According to r2SCAN with HSE06 band edges, dysprosium substituting for copper in BaCu2O2 (I4_1/amd, tetragonal) (remark: further charges may be stable) has a free-to-bound emission linewidth at room temperature (hole capture in charge state +1) of 0.37 eV.